Calculated properties

Q: What does r2SCAN+rVV10 give for C20H13NO2 (space group P2_1)?
A: The energy above hull (E_hull) is 219 meV atom⁻¹, the E_coh per atom is 5.47 eV atom⁻¹ and the D_calc is 1.38 g/cm3.